crystal, system, theory, remark, result
H₂O* dissociation to OH* + H* on I/Mo(321) with 6.3 I atoms/nm², surface cell area 1.11 nm², r²SCAN+rVV10//rev-vdW-DF2, the same calculation in rev-vdW-DF2 missed its lab check on clean surfaces' barriers, "forward activation barrier from the adsorbed reactant 0.46 eV; activation barrier for the back reaction starting from separately adsorbed products 1.78 eV; change in transition-state energy from the clean surface, with both energies relative to the gas 0.28 eV"
the reaction Ru(acac)3* → Ru(CH3C(O)CC(CH3)O)(acac)2* + H* on Al-terminated RuAl(100) precovered with 4.3 C2H5 per nm², "1.61 nm² cell, acac: acetylacetonate", optB88-vdW//rev-vdW-DF2, the same calculation in rev-vdW-DF2 missed its lab check on clean surfaces' barriers, "forward activation barrier from the adsorbed reactant 2.39 eV; ETS relative to the gas-phase reactant 1.09 eV; change in transition-state energy from the clean surface, with both energies relative to the gas 2.91 eV"
"cleavage of oxygen from surface-bound MoOI₂, with MoI₂ and O both staying adsorbed, on Mo₅Si₃(110) terminated by silicon", -, rev-vdW-DF2, this method missed its lab check; the saddle has no imaginary mode on a rigid slab, forward activation barrier from the adsorbed reactant 0.36 eV
reaction Al(iPr-amd)I* → Al(iPr-amd)* + I* on Al/Cu-terminated θ-CuAl2(101), "iPr-amd: N,N'-diisopropylacetamidinate", rev-vdW-DF2, this method missed its lab check, forward activation barrier from the adsorbed reactant 0.08 eV
CH₃NCH* → CH₂NCH* + H* on Si-terminated IrSi(011) (b < a < c) with 7.6 Si nm⁻² preadsorbed, surface cell area 1.57 nm², rev-vdW-DF2, this method missed its lab check on clean surfaces' barriers; the surface itself rearranges, "forward activation barrier from the adsorbed reactant 1.13 eV; activation barrier for the back reaction starting from separately adsorbed products 0.76 eV; change in transition-state energy from the clean surface, with both energies relative to the gas -1.00 eV"
the reaction Al(CH3CH(CH2)CH3)(acac)* → Al(CH3CH(CH2)CH3)* + acac* on Al/Cu-terminated η2-CuAl(001) (axes b < c < a), acac: acetylacetonate, r²SCAN+rVV10//rev-vdW-DF2, the same calculation in rev-vdW-DF2 missed its lab check, forward activation barrier from the adsorbed reactant 1.92 eV
reaction Rh(Me-amd)(CO)2* → Rh(Me-amd)(CO)* + CO* on Rh(111) precovered with 15.9 Zn per nm², "1.57 nm² cell, Me-amd: N,N'-dimethylacetamidinate", r²SCAN+rVV10//rev-vdW-DF2, "the same calculation in rev-vdW-DF2 missed its lab check on clean surfaces' barriers; the barrier may be too high, as the path starts above the reactants' lowest state; the slab's lower magnetic state isn't used", "forward activation barrier from the adsorbed reactant 0.87 eV; ETS relative to the gas-phase reactant -0.86 eV; change in transition-state energy from the clean surface, with both energies relative to the gas 3.10 eV"
SiI₂N(CH₃)₂(ads) → N(CH₃)₂(ads) + SiI₂(ads) on Mo/Si-terminated t-MoSi₂(110), -, RPBE//rev-vdW-DF2, "an adsorbate has partly split; the barrier may be far too high, as the path may not begin at the reactant's lowest pose", forward activation barrier from the adsorbed reactant 1.52 eV
the reaction Ru(acac)3* → Ru(acac)2* + acac* on Ru(0001) precovered with 5.7 NH per nm², "1.59 nm² cell, acac: acetylacetonate", rev-vdW-DF2, "this method missed its lab check on clean surfaces' barriers; the barrier may be far too high, as the path may not begin at the reactant's lowest pose; DFT didn't follow the whole path", forward activation barrier from the adsorbed reactant 0.71 eV
the reaction AlH3(N(CH3)3)* → AlH3* + N(CH3)3* on Al-terminated γ-TiAl(110) precovered with 8.8 Cl per nm², 1.37 nm² cell, optB88-vdW//rev-vdW-DF2, "the same calculation in rev-vdW-DF2 missed its lab check on clean surfaces' barriers; the surface itself rearranges; the layer rearranges into a lower form than its reference; an adsorbed state may be short-lived; it may split as it lands; the layer has a lower arrangement that the search missed; counts from the reactant's rearranged layer; the search may have missed a lower arrangement of the layer; may include a further rebuilding of the surface; the layer is metastable; only an estimate, as no saddle converged", forward activation barrier from the adsorbed reactant 1.18 eV
"Me-amd elimination, SiIN(C(CH₃)(NCH₃))(CH₃)* → Me-amd* + SiI*, on Ni/Si-terminated NiSi(010) (b < a < c axis convention)", "Me-amd: N,N'-dimethylacetamidinate", rev-vdW-DF2, "this method missed its lab check; the barrier may be too low, as DFT didn't follow the whole path", forward activation barrier from the adsorbed reactant 0.14 eV
decomposition of SiBr₂Cl* to SiBrCl* and Br* on the Sc/Si-terminated (010) surface of ScSi indexed with c < a < b, -, rev-vdW-DF2, "this method missed its lab check; the saddle has no imaginary mode on a rigid slab; the barrier may be too low, as DFT didn't follow the whole path", forward activation barrier from the adsorbed reactant 0.01 eV